Relaxed structures from a DFT study of interstitial Si near the interface of HfO2/SiO2 on Si(001)

They can include metastable forms and reference structures, such as a clean host or a free molecule. Learned potentials proposed many of the starting structures, and made any amorphous part.

A periodic cell (H4Hf33O130Si123, charge +2), relaxed in r2SCAN:
290
Lattice="10.8885 0 0 0 10.8885 0 1.0762 -0.3654 37.9438" pbc="T T T"
O 2.873 2.75 0.083
O 8.345 8.127 0.141
Si 4.045 3.881 0.275
Si 9.471 9.3 0.25
Si 1.612 1.758 0.399
Si 2.022 7.087 0.381
Si 4.129 9.41 0.393
Si 7.219 7.001 0.48
Si 7.526 1.827 0.569
Si 9.202 3.602 0.584
Si 0.261 8.187 1.529
Si 2.853 0.077 1.587
Si 5.691 2.812 1.641
Si 8.503 0.046 1.704
Si 3.05 5.49 1.707
Si 5.658 8.226 1.726
Si 0.128 2.795 1.832
Si 8.334 5.414 1.771
Si 4.295 1.401 2.958
Si 9.811 6.82 2.978
Si 1.561 9.561 2.98
Si 7.06 9.595 3.036
Si 6.958 4.131 3.138
Si 1.588 4.181 3.057
Si 4.376 6.827 3.11
Si 9.817 1.319 3.173
Si 5.658 0.053 4.368
Si 8.382 2.732 4.417
Si 2.959 2.761 4.361
Si 0.244 5.518 4.423
Si 2.945 8.214 4.363
Si 8.436 8.19 4.354
Si 0.292 -0.024 4.474
Si 5.681 5.492 4.516
Si 4.319 9.563 5.745
Si 1.643 1.393 5.774
Si 7.018 1.387 5.761
Si 4.291 4.102 5.782
Si 9.768 4.114 5.755
Si 1.606 6.87 5.762
Si 7.094 6.857 5.79
Si 9.774 9.522 5.775
Si 2.989 0.036 7.144
Si 8.403 0.022 7.091
Si 0.251 2.751 7.112
Si 5.678 2.752 7.121
Si 2.953 5.496 7.111
Si 8.432 5.47 7.147
Si 0.247 8.184 7.145
Si 5.699 8.212 7.119
Si 4.359 1.394 8.504
Si 9.758 1.382 8.46
Si 1.609 4.136 8.463
Si 7.043 4.101 8.485
Si 4.337 6.827 8.477
Si 9.79 6.829 8.516
Si 1.614 9.545 8.49
Si 7.074 9.566 8.476
Si 5.743 0.037 9.844
Si 11.1 0.001 9.815
Si 8.394 2.726 9.842
Si 3.002 2.806 9.809
Si 5.695 5.465 9.849
Si 2.997 8.193 9.85
Si 11.152 5.465 9.856
Si 8.413 8.201 9.853
Si 1.613 1.405 11.05
Si 9.748 4.11 11.17
Si 1.633 6.825 11.211
Si 7.045 6.838 11.203
Si 4.415 9.544 11.182
Si 9.75 9.555 11.249
Si 7.07 1.367 11.269
Si 4.364 4.116 11.253
Si 3.034 0.113 12.364
Si 11.121 2.686 12.415
Si 8.416 5.496 12.547
Si 5.722 2.737 12.637
Si 3.014 5.511 12.6
Si 5.74 8.187 12.63
Si 11.153 8.188 12.559
Si 8.372 -0.026 12.684
Si 1.588 4.041 13.734
Si 1.736 9.623 13.686
Si 4.328 1.321 13.925
Si 9.831 1.357 13.892
Si 9.791 6.842 13.945
Si 7.094 4.133 13.966
Si 4.317 6.899 14.041
Si 7.057 9.493 14.163
Si 0.597 0.191 15.081
Si 2.663 2.488 15.083
Si 10.997 5.203 15.076
Si 8.792 3.007 15.163
Si 3.336 8.769 15.159
Si 5.138 10.403 15.229
Si 5.943 5.734 15.272
Si 8.281 7.852 15.483
O 1.609 1.357 15.655
O 9.899 4.113 15.701
O 7.101 6.766 15.79
H 0.881 5.821 16.182
O 3.122 3.274 16.447
O 11.151 10.176 16.434
O 8.213 2.261 16.507
H 5.38 -0.065 16.644
O 2.51 8.627 16.623
O 5.286 5.222 16.685
O 8.912 8.074 17.02
Si 1.263 9.325 17.382
Si 8.005 2.69 18.037
Si 2.692 3.398 17.984
O 1.178 4 18.147
Si 5.436 4.583 18.133
O 10.098 5.921 18.077
O 6.557 3.415 18.158
Si 9.84 7.509 18.218
O 11.276 8.246 18.206
O 9.348 3.476 18.533
O 1.886 10.307 18.53
O 2.774 1.925 18.675
O 3.932 4.216 18.664
Si 10.604 4.505 18.682
O 7.839 1.39 18.962
O 6.062 5.6 19.256
Si 1.977 0.759 19.381
O 9.166 7.783 19.721
O 11.432 1.349 19.864
O 6.903 10.023 19.909
Si 7.705 0.499 20.27
O 10.819 4.734 20.278
O 9.251 0.171 20.747
O 2.692 0.202 20.799
Si 6.497 5.152 20.751
Si 10.512 1.07 21.141
O 7.921 4.475 21.092
Hf 6.09 8.695 21.072
Si 3.22 9.424 21.101
Si 9.249 7.974 21.319
O 5.33 4.241 21.408
O 6.559 6.62 21.47
O 7.068 1.211 21.575
O 3.158 2.803 21.592
O 3.046 5.561 21.603
O 2.031 8.077 21.662
Hf 9.795 4.479 21.859
O 10.452 8.864 21.863
O 10.114 2.419 22.004
Si 3.851 4.176 22.006
O 4.449 7.832 22.132
O 7.894 8.558 22.051
O 9.371 6.554 22.16
O 11.393 0.369 22.346
Si 3.072 6.985 22.332
O 5.659 10.018 22.493
Hf 2.981 1.189 22.777
O 2.952 9.9 22.853
Hf 0.784 9.351 23.22
O 11.309 4.923 23.266
Hf 7.558 6.536 23.333
Hf 6.604 0.771 23.438
O 4.864 1.754 23.485
O 1.559 2.244 23.599
O 3.735 4.303 23.695
O 6.445 4.891 23.784
Hf 10.477 1.642 24.047
O 8.444 1.917 24.02
O 8.835 4.841 23.996
O 3.17 6.949 23.989
Hf 4.644 8.984 24.037
O 5.891 7.433 24.216
Hf 1.793 4.057 24.508
O 11.527 7.821 24.507
O 10.754 10.621 24.692
Hf 10.296 6.108 24.774
O 8.664 7.466 24.788
O 3.245 0.503 24.915
O 6.053 10.153 24.894
Hf 7.459 3.53 25.038
Hf 4.999 5.711 24.995
O 10.959 3.086 25.382
O 6.527 1.626 25.454
Hf 4.446 2.097 25.597
O 1.169 5.564 25.722
O 3.597 8.825 25.806
O 5.485 3.89 25.866
O 2.685 3.029 26.038
Hf 2.138 7.335 26.039
O 6.633 6.156 26.335
O 8.494 9.797 26.441
O 3.675 5.962 26.459
O 9.628 6.001 26.633
Hf 6.701 -0.223 26.771
Hf 8.19 7.593 26.802
O 1.189 9.099 26.804
Hf 10.401 10.397 26.833
Hf 2.883 10.488 26.803
O 1.318 0.767 26.891
O 7.892 3.723 26.928
O 9.798 1.424 27.017
O 4.616 0.78 27.175
Hf 0.884 2.7 27.32
O 6.416 8.806 27.52
Hf 6.481 4.923 27.984
O 9.904 8.005 27.957
O 2.027 7.015 28.097
O 7.156 1.151 28.181
O 10.287 3.912 28.218
Hf 8.797 2.47 28.398
O 2.152 3.86 28.39
O 4.861 3.705 28.499
Hf 3.358 5.5 28.549
O 7.944 6.227 28.601
Hf 9.87 5.853 28.78
O 5.186 6.423 28.835
O 2.692 9.776 28.783
O 10.555 10.355 28.869
Hf 11.677 8.528 28.963
Hf 5.544 1.912 29.27
O 0.879 1.893 29.352
O 7.272 3.486 29.435
Hf 5.705 8.378 29.397
O 5.329 10.522 29.613
O 3.662 1.533 29.845
O 11.03 6.947 30.051
O 9.239 1.875 30.273
Hf 2.317 3.007 30.257
O 7.333 8.285 30.347
O 2.897 5.138 30.41
Hf 3.502 10.378 30.477
Hf 10.855 0.5 30.61
O 9.51 4.699 30.733
O 4.313 8.503 30.839
O 0.911 9.384 30.852
O 5.813 2.509 31.245
Hf 7.911 3.271 31.446
O 1.905 0.898 31.584
O 1.015 3.722 31.675
Si 7.678 8.43 31.925
Si 10.538 4.546 31.969
O 3.475 3.399 32.077
O 7.013 4.945 32.059
O 9.146 7.862 32.139
Hf 11.14 7.904 32.164
O 9.847 0.096 32.277
O 2.36 7.238 32.257
O 7.431 9.968 32.324
Si 4.799 2.612 32.538
Hf 2.498 5.218 32.509
O 7.778 1.712 32.622
O 11.2 5.86 32.615
O 6.457 7.606 32.712
O 3.145 9.861 32.653
Si 8.375 0.255 32.947
O 4.226 1.122 32.859
O 4.677 5.974 32.942
Si 2.708 0.5 32.985
O 9.697 3.628 33.046
Hf 4.014 7.99 32.973
Si 6.332 5.96 33.092
O 5.428 3.331 33.845
O 11.15 8.763 33.915
O 1.885 0.806 34.296
O 2.402 5.238 34.443
O 7.159 5.872 34.485
O 8.238 0.085 34.559
Si 9.945 3.465 34.733
O 3.374 7.655 34.8
O 11.478 2.909 35.026
O 8.744 2.536 35.229
O 9.607 4.95 35.249
O 9.222 7.503 35.199
O 3.46 2.569 35.282
Si 1.929 1.985 35.435
Si 5.09 2.817 35.389
Si 10.71 8.183 35.366
O 6.168 1.581 35.512
Si 8.456 6.097 35.467
Si 2.404 6.496 35.467
Si 7.782 1.263 35.578
O 11.782 7.021 35.699
O 5.433 3.841 36.6
O 10.787 9.272 36.584
O 1.854 1.297 36.89
O 2.841 5.933 36.912
O 7.846 6.029 36.96
O 8.15 0.812 37.063
H 5.852 9.608 37.119
H 10.743 3.643 37.183
O 4.125 7.905 37.851

A periodic cell (H4Hf33O130Si123, charge +2), relaxed in r2SCAN:
290
Lattice="10.8885 0 0 0 10.8885 0 1.0762 -0.3654 37.9438" pbc="T T T"
O 2.857 2.759 0.08
O 8.325 8.135 0.141
Si 4.037 3.882 0.269
Si 9.463 9.295 0.256
Si 1.603 1.76 0.403
Si 2.01 7.081 0.383
Si 4.105 9.412 0.389
Si 7.209 6.999 0.482
Si 7.517 1.828 0.57
Si 9.187 3.608 0.581
Si 0.247 8.183 1.534
Si 2.838 0.081 1.591
Si 5.678 2.815 1.638
Si 8.493 0.049 1.706
Si 3.042 5.493 1.709
Si 5.64 8.23 1.717
Si 0.113 2.803 1.828
Si 8.322 5.418 1.777
Si 4.276 1.413 2.959
Si 9.791 6.83 2.985
Si 1.539 9.571 2.983
Si 7.038 9.606 3.03
Si 6.936 4.142 3.139
Si 1.568 4.193 3.055
Si 4.357 6.841 3.111
Si 9.797 1.333 3.175
Si 5.638 0.067 4.366
Si 8.36 2.746 4.419
Si 2.937 2.777 4.36
Si 0.225 5.531 4.425
Si 2.924 8.229 4.366
Si 8.411 8.206 4.354
Si 0.27 -0.008 4.477
Si 5.66 5.508 4.517
Si 4.293 9.585 5.746
Si 1.616 1.415 5.775
Si 6.99 1.407 5.762
Si 4.261 4.125 5.782
Si 9.741 4.134 5.758
Si 1.579 6.89 5.765
Si 7.068 6.879 5.791
Si 9.745 9.544 5.776
Si 8.374 0.046 7.094
Si 2.962 0.063 7.144
Si 0.224 2.775 7.115
Si 5.648 2.777 7.12
Si 2.924 5.52 7.115
Si 8.405 5.496 7.149
Si 0.217 8.209 7.144
Si 5.672 8.238 7.121
Si 4.324 1.428 8.506
Si 9.725 1.412 8.46
Si 7.007 4.133 8.482
Si 1.573 4.167 8.471
Si 4.304 6.859 8.477
Si 9.756 6.86 8.519
Si 1.579 9.578 8.486
Si 7.039 9.598 8.483
Si 11.067 0.033 9.815
Si 5.708 0.077 9.848
Si 2.966 2.838 9.817
Si 8.358 2.762 9.837
Si 5.659 5.499 9.848
Si 2.963 8.231 9.844
Si 11.115 5.5 9.863
Si 8.379 8.234 9.859
Si 1.571 1.44 11.057
Si 9.698 4.148 11.172
Si 1.598 6.872 11.208
Si 7 6.876 11.205
Si 4.37 9.591 11.181
Si 7.034 1.414 11.271
Si 4.324 4.158 11.259
Si 9.714 9.594 11.254
Si 2.989 0.152 12.378
Si 11.07 2.724 12.414
Si 5.686 2.785 12.644
Si 8.363 5.532 12.553
Si 2.974 5.564 12.6
Si 5.694 8.239 12.621
Si 11.122 8.233 12.562
Si 8.337 0.024 12.683
Si 1.532 4.095 13.713
Si 1.685 9.675 13.713
Si 4.289 1.372 13.927
Si 9.785 1.406 13.909
Si 9.748 6.883 13.929
Si 7.035 4.189 13.994
Si 4.268 6.969 14.039
Si 7.01 9.55 14.148
Si 0.559 0.259 15.11
Si 2.624 2.564 15.062
Si 10.941 5.244 15.071
Si 8.732 3.051 15.18
Si 3.285 8.827 15.189
Si 5.096 10.456 15.235
Si 5.893 5.829 15.282
Si 8.254 7.923 15.451
O 1.576 1.436 15.642
O 9.847 4.155 15.719
O 7.082 6.836 15.781
H 0.837 5.875 16.159
O 3.068 3.393 16.406
O 8.134 2.293 16.515
O 11.139 10.275 16.483
H 5.36 -0.009 16.645
O 5.196 5.421 16.709
O 2.466 8.689 16.657
O 8.91 8.179 16.97
Si 1.266 9.451 17.445
Si 2.588 3.521 17.932
Si 7.848 2.759 18.022
O 10.037 6.008 18.033
O 6.429 3.539 18.062
O 1.049 4.068 18.058
Si 5.315 4.712 18.127
Si 9.809 7.604 18.183
O 11.233 8.378 18.262
O 9.2 3.543 18.531
O 1.976 10.468 18.501
O 3.796 4.38 18.627
Si 10.485 4.563 18.622
O 2.699 2.088 18.654
O 7.534 1.485 18.967
O 5.942 5.644 19.322
Si 2.09 0.865 19.456
O 9.053 7.822 19.663
O 0.601 1.304 19.963
O 6.717 10.01 19.951
Si 7.574 0.503 20.217
O 10.73 4.768 20.216
O 9.161 0.194 20.468
O 3.011 0.611 20.797
Si 6.383 5.168 20.8
Si 10.391 1.026 21.076
O 7.829 4.531 21.095
Si 2.434 9.025 21.095
Hf 6.027 8.742 21.234
Si 9.183 7.954 21.256
O 5.312 4.087 21.424
O 3.985 8.111 21.538
O 7.066 1.109 21.63
O 3.221 5.593 21.649
O 6.32 6.619 21.578
Hf 9.728 4.446 21.796
O 10.362 8.843 21.798
O 10.02 2.399 21.934
O 1.665 7.689 22.012
O 9.284 6.534 22.085
O 7.833 8.54 22.056
O 2.868 3.043 22.155
Si 3.929 4.236 22.198
O 10.982 0.25 22.379
Si 3.062 6.981 22.384
O 5.36 10.112 22.549
Hf 3.143 1.031 22.734
O 2.536 9.828 22.881
O 11.305 4.788 23.144
Hf 11.438 9.285 23.324
Hf 7.578 6.566 23.359
Hf 6.597 0.765 23.509
O 4.905 1.854 23.556
O 1.577 1.749 23.72
O 3.848 4.512 23.845
O 6.466 4.937 23.826
Hf 10.404 1.531 23.987
O 8.385 1.904 23.997
O 8.856 4.805 23.977
O 3.396 7.15 23.976
O 5.873 7.562 24.087
Hf 1.83 3.771 24.189
Hf 4.518 9.161 24.245
O 11.505 7.739 24.628
Hf 10.407 5.951 24.767
O 8.744 7.405 24.795
O 10.618 10.55 24.763
O 3.616 0.16 24.921
O 6.212 10.094 24.902
Hf 7.486 3.537 25.032
Hf 5.054 5.83 25.022
O 10.993 3.038 25.261
O 6.571 1.597 25.522
O 1.385 5.411 25.476
Hf 4.531 2.119 25.678
O 2.716 2.92 25.887
O 5.553 3.908 25.918
O 3.685 8.683 26.047
Hf 2.14 7.223 26.085
O 6.707 6.186 26.318
O 3.745 5.96 26.507
O 8.574 9.748 26.519
O 9.809 5.963 26.638
O 1.43 0.717 26.834
Hf 8.292 7.552 26.809
Hf 6.791 10.62 26.81
O 7.985 3.708 26.909
O 1.246 9.06 26.859
Hf 2.968 10.403 26.921
Hf 10.477 10.374 26.88
O 9.903 1.415 27.032
Hf 0.941 2.664 27.208
O 4.664 0.789 27.258
O 6.484 8.763 27.543
Hf 6.534 4.877 27.945
O 9.957 7.944 28.017
O 1.953 6.859 28.095
O 7.25 1.114 28.201
O 10.39 3.878 28.2
O 2.26 3.738 28.314
Hf 8.884 2.461 28.414
O 4.917 3.649 28.481
Hf 3.407 5.409 28.536
O 8.023 6.164 28.555
Hf 9.954 5.812 28.794
O 5.238 6.352 28.846
O 2.742 9.698 28.858
O 10.601 10.306 28.905
Hf 0.824 8.474 29.011
O 0.915 1.831 29.321
Hf 5.598 1.862 29.256
O 7.323 3.457 29.416
Hf 5.763 8.302 29.404
O 5.402 10.467 29.623
O 3.719 1.48 29.859
O 11.071 6.901 30.105
Hf 2.338 2.935 30.227
O 9.289 1.855 30.287
O 2.881 5.069 30.382
O 7.383 8.197 30.364
Hf 3.6 10.339 30.526
Hf 10.9 0.464 30.635
O 9.55 4.655 30.718
O 4.385 8.455 30.862
O 0.909 9.335 30.894
O 5.846 2.484 31.231
Hf 7.939 3.233 31.444
O 1.943 0.847 31.586
O 1.038 3.648 31.662
Si 7.712 8.373 31.944
Si 10.572 4.486 31.96
O 3.499 3.351 32.059
O 7.051 4.911 32.057
O 9.173 7.801 32.179
Hf 11.167 7.847 32.19
O 9.872 0.077 32.294
O 2.396 7.184 32.253
O 7.468 9.92 32.316
Si 4.828 2.575 32.522
Hf 2.521 5.16 32.504
O 7.787 1.668 32.611
O 11.24 5.79 32.62
O 6.483 7.563 32.733
O 3.189 9.816 32.667
O 4.261 1.076 32.835
Si 8.393 0.218 32.949
O 4.706 5.92 32.939
Si 2.741 0.456 32.992
O 9.711 3.586 33.035
Hf 4.047 7.932 32.985
Si 6.361 5.912 33.097
O 5.443 3.296 33.834
O 11.177 8.732 33.929
O 1.913 0.768 34.297
O 2.426 5.198 34.439
O 7.178 5.822 34.493
O 8.237 0.052 34.559
Si 9.957 3.43 34.725
O 3.395 7.609 34.806
O 11.489 2.873 35.012
O 8.751 2.504 35.215
O 9.624 4.916 35.241
O 9.24 7.47 35.204
O 3.471 2.538 35.269
Si 1.94 1.955 35.431
Si 5.099 2.794 35.382
Si 10.728 8.152 35.375
O 6.173 1.557 35.51
Si 8.475 6.062 35.472
Si 2.417 6.454 35.47
Si 7.786 1.236 35.576
O 11.796 6.982 35.698
O 5.432 3.825 36.59
O 10.801 9.245 36.587
O 1.855 1.281 36.889
O 2.848 5.904 36.92
O 7.862 6.003 36.963
O 8.152 0.799 37.065
H 5.821 9.613 37.112
H 10.728 3.647 37.179
O 4.098 7.91 37.846

A periodic cell (H4Hf33O130Si123, charge +2), relaxed in r2SCAN:
290
Lattice="10.8885 0 0 0 10.8885 0 1.0762 -0.3654 37.9438" pbc="T T T"
O 2.889 2.731 0.083
O 8.364 8.105 0.146
Si 4.057 3.867 0.272
Si 9.483 9.285 0.252
Si 1.622 1.746 0.397
Si 2.038 7.075 0.368
Si 4.15 9.395 0.401
Si 7.23 6.985 0.482
Si 7.539 1.814 0.563
Si 9.219 3.587 0.589
Si 0.28 8.172 1.53
Si 2.869 0.062 1.59
Si 5.707 2.799 1.642
Si 8.516 0.032 1.705
Si 3.062 5.476 1.704
Si 5.678 8.21 1.737
Si 0.145 2.779 1.84
Si 8.349 5.398 1.775
Si 4.317 1.383 2.963
Si 9.834 6.801 2.982
Si 1.583 9.542 2.986
Si 7.084 9.577 3.047
Si 6.979 4.112 3.146
Si 1.611 4.162 3.064
Si 4.394 6.805 3.115
Si 9.835 1.298 3.179
Si 5.683 0.036 4.378
Si 2.986 2.743 4.372
Si 8.405 2.712 4.428
Si 0.269 5.499 4.432
Si 2.97 8.195 4.373
Si 8.464 8.172 4.365
Si 0.316 -0.043 4.483
Si 5.704 5.473 4.526
Si 1.671 1.371 5.786
Si 7.047 1.365 5.777
Si 4.321 4.079 5.798
Si 9.797 4.091 5.768
Si 1.636 6.847 5.775
Si 7.124 6.835 5.801
Si 4.349 9.541 5.757
Si 9.806 9.499 5.791
Si 8.437 0.001 7.108
Si 0.284 2.729 7.129
Si 5.71 2.73 7.142
Si 2.985 5.475 7.129
Si 5.733 8.192 7.134
Si 3.022 0.014 7.16
Si 8.464 5.449 7.163
Si 0.282 8.161 7.163
Si 4.392 1.369 8.527
Si 9.797 1.356 8.48
Si 1.644 4.111 8.484
Si 7.083 4.074 8.507
Si 4.377 6.802 8.495
Si 9.828 6.803 8.536
Si 1.654 9.519 8.511
Si 7.111 9.543 8.497
Si 11.142 -0.025 9.838
Si 3.034 2.78 9.836
Si 5.786 0.017 9.868
Si 8.438 2.701 9.869
Si 0.301 5.436 9.883
Si 5.737 5.44 9.87
Si 3.042 8.167 9.873
Si 8.458 8.179 9.875
Si 1.647 1.379 11.086
Si 9.794 4.074 11.208
Si 1.679 6.795 11.233
Si 7.096 6.809 11.223
Si 4.464 9.521 11.207
Si 7.118 1.342 11.301
Si 4.407 4.087 11.276
Si 9.797 9.529 11.278
Si 3.082 0.091 12.389
Si 11.157 2.647 12.475
Si 3.057 5.475 12.625
Si 8.463 5.466 12.578
Si 5.804 8.164 12.647
Si 11.207 8.161 12.583
Si 8.428 -0.048 12.721
Si 5.768 2.714 12.669
Si 1.789 9.6 13.71
Si 1.65 3.993 13.778
Si 4.383 1.288 13.956
Si 9.865 1.322 13.977
Si 7.139 4.109 14.008
Si 9.864 6.793 13.969
Si 4.376 6.873 14.042
Si 7.133 9.456 14.194
Si 0.658 0.148 15.136
Si 2.728 2.448 15.142
Si 11.059 5.152 15.117
Si 8.816 2.988 15.243
Si 3.408 8.735 15.158
Si 5.207 10.365 15.247
Si 5.997 5.737 15.296
Si 8.38 7.807 15.515
O 1.669 1.317 15.707
O 9.953 4.074 15.758
O 7.167 6.755 15.817
H 0.962 5.766 16.211
O 3.196 3.229 16.509
O 11.236 10.107 16.475
O 8.177 2.33 16.615
O 2.599 8.564 16.616
H 5.434 -0.107 16.665
O 5.331 5.296 16.738
O 9.029 7.957 17.061
Si 1.376 9.262 17.407
Si 2.837 3.302 18.07
O 10.246 5.791 18.07
Si 8.032 2.738 18.157
Si 5.497 4.735 18.209
Si 9.996 7.384 18.229
O 0.524 8.15 18.217
O 6.744 3.714 18.347
O 1.304 3.85 18.304
O 2.008 10.249 18.53
O 3.079 1.817 18.719
O 9.463 3.35 18.674
O 4.033 4.224 18.71
Si 10.721 4.406 18.77
O 7.627 1.464 19.056
Si 2.295 0.628 19.436
O 5.991 5.864 19.366
O 9.341 7.614 19.742
O 4.388 8.767 19.733
O 7.259 9.807 19.693
O 0.938 1.341 19.972
Si 7.874 0.338 20.165
O 9.488 0.307 20.402
O 10.827 4.739 20.354
Hf 6.18 8.322 20.368
O 3.077 -0.053 20.789
Si 6.234 5.262 20.902
Si 10.701 1.092 21.077
Si 3.644 9.188 21.141
O 5.21 4.101 21.325
O 7.767 4.922 21.322
Si 9.305 7.91 21.331
O 3.018 5.601 21.5
O 7.206 0.689 21.607
O 3.029 2.759 21.636
O 5.866 6.638 21.688
O 7.748 8.159 21.786
O 10.151 2.4 21.938
Si 3.707 4.177 21.95
Hf 9.762 4.491 21.912
O 10.096 9.14 21.939
O 5.116 9.374 21.997
Si 2.797 7.121 22.096
O 1.264 7.578 22.183
O 11.505 0.355 22.319
O 9.553 6.594 22.311
Hf 2.917 1.062 22.788
O 2.774 9.761 22.975
Hf 7.488 6.568 23.212
Hf 0.692 9.239 23.184
O 11.237 4.79 23.276
O 4.872 1.692 23.41
Hf 6.691 0.884 23.467
O 3.641 4.348 23.642
O 1.563 2.169 23.677
O 6.367 4.92 23.73
O 3.4 7.115 23.715
O 8.387 2.054 23.944
Hf 10.475 1.658 24.01
O 8.768 4.866 23.979
Hf 4.555 8.998 24.04
O 5.878 7.511 24.207
Hf 1.766 4.022 24.524
O 6.124 10.197 24.617
O 10.658 -0.198 24.699
Hf 10.264 6.156 24.697
O 8.571 7.469 24.723
O 11.409 7.906 24.714
O 3.306 0.458 24.89
Hf 4.923 5.782 24.869
Hf 7.406 3.642 25.033
O 10.923 3.058 25.398
O 6.529 1.663 25.468
Hf 4.434 2.118 25.557
O 1.153 5.592 25.635
O 5.415 3.919 25.775
O 3.579 8.81 25.831
O 2.673 3.007 26.041
Hf 2.072 7.366 26.073
O 6.603 6.144 26.286
O 3.627 5.992 26.385
O 8.456 9.815 26.389
O 9.59 6.025 26.564
Hf 6.689 -0.173 26.692
Hf 8.146 7.601 26.721
Hf 10.374 10.394 26.802
Hf 2.874 10.496 26.818
O 1.313 0.768 26.871
O 7.837 3.744 26.936
O 1.196 9.145 26.859
O 4.621 0.797 27.142
O 9.782 1.416 27.059
Hf 0.844 2.684 27.322
O 6.345 8.866 27.448
O 9.883 8.032 27.894
Hf 6.446 4.965 27.96
O 7.141 1.127 28.147
O 1.958 6.995 28.084
O 10.249 3.932 28.194
Hf 8.763 2.494 28.388
O 2.109 3.873 28.369
O 4.831 3.731 28.454
Hf 3.336 5.495 28.501
O 7.918 6.254 28.564
Hf 9.843 5.887 28.722
O 5.144 6.468 28.788
O 2.7 9.781 28.795
O 10.527 10.364 28.866
Hf 11.639 8.559 28.963
Hf 5.526 1.921 29.241
O 0.853 1.905 29.347
O 7.22 3.481 29.423
Hf 5.674 8.425 29.35
O 5.318 10.569 29.618
O 3.638 1.559 29.813
O 10.968 6.976 30.029
Hf 2.295 3.028 30.237
O 9.206 1.89 30.26
O 7.294 8.306 30.314
O 2.893 5.152 30.373
Hf 3.496 10.411 30.484
Hf 10.824 0.513 30.599
O 9.476 4.708 30.715
O 4.316 8.536 30.828
O 0.879 9.401 30.852
O 5.783 2.515 31.228
Hf 7.881 3.28 31.429
O 1.882 0.914 31.575
O 0.996 3.751 31.649
Si 10.51 4.562 31.946
Si 7.642 8.452 31.894
O 3.453 3.417 32.06
O 6.992 4.956 32.054
O 9.112 7.893 32.118
O 2.341 7.255 32.227
Hf 11.104 7.92 32.153
O 9.816 0.108 32.267
O 7.394 9.99 32.298
Si 4.774 2.624 32.522
Hf 2.476 5.238 32.481
O 7.752 1.729 32.617
O 11.171 5.878 32.593
O 3.119 9.873 32.645
O 6.436 7.621 32.694
O 4.197 1.133 32.839
Si 8.343 0.268 32.932
O 4.659 5.987 32.929
Hf 3.995 8.002 32.949
Si 2.68 0.511 32.978
O 9.691 3.636 33.034
Si 6.315 5.977 33.082
O 5.406 3.333 33.834
O 11.13 8.764 33.912
O 1.868 0.814 34.295
O 2.385 5.249 34.416
O 8.213 0.086 34.544
O 7.14 5.891 34.479
Si 9.936 3.469 34.718
O 3.358 7.666 34.781
O 11.468 2.917 35.027
O 8.741 2.533 35.218
O 9.589 4.951 35.24
O 9.211 7.506 35.202
O 3.449 2.574 35.282
Si 1.918 1.991 35.436
Si 5.08 2.82 35.38
Si 2.396 6.502 35.449
Si 10.7 8.182 35.363
O 6.161 1.586 35.507
Si 8.44 6.1 35.462
Si 7.774 1.265 35.569
O 11.773 7.019 35.694
O 5.43 3.838 36.597
O 10.787 9.266 36.586
O 1.854 1.3 36.892
O 2.847 5.938 36.892
O 7.842 6.025 36.961
O 8.152 0.813 37.054
H 5.881 9.594 37.132
H 10.762 3.634 37.19
O 4.152 7.888 37.853
